Simulation summary

Task: estimate the DFT (r2SCAN) result for In7AlSb8 [R3m].
Answer: formation energy per atom -0.24 eV/atom

Task: estimate the DFT-LDA result for RbZnI3 [Cmc21] (remark: doubtful: it relaxed to a cell whose proportions differ from the given one's by over 8%).
Answer: formation energy per atom -1.29 eV/atom